DFT results

| Formula | Space group | System | Method | Remark | Result |
|---|---|---|---|---|---|
| VInF3 | Pm-3m | under biaxial strain of -2% in the (111) plane | DFT-HSE06 | - | magnetic moment 0.00 μ_B/atom |
| Mg2IrPtCu4 | I4/mmm | - | SevenNet-l3i5 (machine-learned potential) | - | Voigt–Reuss–Hill shear modulus 56.77 GPa; Hill Young's modulus EH 149.5 GPa; elastic stiffness coefficient c11 230.0 GPa; elastic stiffness coefficient c12 69.58 GPa; elastic stiffness coefficient c13 110.1 GPa; elastic stiffness coefficient c33 185.6 GPa |
| ordered Ag2ZnSn0.5Ge0.5S4 | P1 | - | r2SCAN+SOC | - | ΔE_mix vs. Pc Ag2ZnSnS4 and Pc Ag2ZnGeS4 2.223 meV atom⁻¹ |
| CsN3 | P4/mmm | - | DFT (LDA) | - | harmonic average of the effective mass of holes over crystal directions 1.704 m₀ |
| ordered CuNiAs0.5P0.5 | P4mm | - | DFT-HSE06 | doubtful: it includes the strain energy of another functional's geometry | heat of formation -0.21 eV atom⁻¹ |
| Pt2AlGe | Pmc21 | - | DFT-r2SCAN | - | heat of formation -0.77 eV atom⁻¹ |
| MgSc2Se2Te2 | P1 | - | DFT (LDA) | - | heat of formation -1.10 eV atom⁻¹ |
| AcKSe2 | R-3m | on the lattice of AcTlSe2 | DFT-r2SCAN | - | avg. NN distance rNN 3.197 Å; mean distance d_avg of the 6 nearest atoms from the K site 3.398 Å |
| MnNi3S4 | P-43m | - | DFT-PBEsol | - | average DOS within approximately ±0.2 eV of the Fermi level 0.520 states/eV per atom; Voigt–Reuss–Hill shear modulus 33.12 GPa; Hill Young's modulus EH 86.78 GPa; elastic stiffness coefficient c11 149.9 GPa; elastic stiffness coefficient c12 39.37 GPa; elastic stiffness coefficient c44 23.20 GPa |
| Y3TaSe7 | Cmcm | - | DFT-PBEsol | - | V/N 25.7 Å³ per atom |
| BaSiN2 | I-42d | under biaxial strain of +2.4% in the (110) plane | DFT-PBEsol | without LO-TO splitting | highest optical phonon frequency at Γ 958 cm^-1 |
| MoPd4 | I4/m | - | r2SCAN-L | - | average DOS within approximately ±0.2 eV of the Fermi level 0.848 states/eV per atom |
| LaCu2Au | P4/mmm | constrained to the LaPd2Au lattice | DFT-r2SCAN | without LO-TO splitting | highest optical phonon frequency at Γ 158 cm^-1 |
| In3NbS4 | I-43m | - | DFT-r2SCAN | doubtful | average electron effective mass 1.19 m₀ |
| ScHfSnN | P63mc | - | MACE-MPA-0 (machine-learned potential) | - | Voigt–Reuss–Hill shear modulus 72.39 GPa; Hill Young's modulus EH 183.4 GPa; elastic stiffness coefficient c11 225.3 GPa; elastic stiffness coefficient c12 92.54 GPa; elastic stiffness coefficient c13 83.51 GPa; elastic stiffness coefficient c33 210.7 GPa |
| LaMn2O6 | P-31m | - | DFT-PBEsol | - | B0 156 GPa |
| Ti2RuCu | P4/mmm | - | DFT-HSE06 | - | heat of formation -0.45 eV atom⁻¹ |
| RbScIn2I6 | R3 | constrained to the RbYIn2I6 lattice | HISS+SOC | - | theoretical energy band gap 3.06 eV |
| B2NP | P3m1 | under biaxial strain of +3% in the (11-20) plane | DFT-r2SCAN | - | out-of-plane strain ε⊥ for the (11-20) orientation -1.075 % |
| MgBeSnPbP2As2 | P1 | - | DFT-PBEsol | - | V/N 23.8 Å³ per atom |
| Ti3V | Cmcm | - | rev-vdW-DF2 | - | average DOS within approximately ±0.2 eV of the Fermi level 1.232 states/eV per atom |
| Mn3Ir | Pm-3m | - | HISS | doubtful | magnetic moment 2.90 μ_B/atom |
| ordered MnS0.75Te0.25 | Cm | constrained to the Cd4S3Te lattice | HSE12s | - | theoretical energy band gap 1.39 eV |
| BaLaCd2Zn2 | P-3m1 | - | PET-OMAD-S (machine-learned potential) | - | frequency of the lowest Γ-point optical mode (negative values denote imaginary frequencies) 51.45 cm^-1 |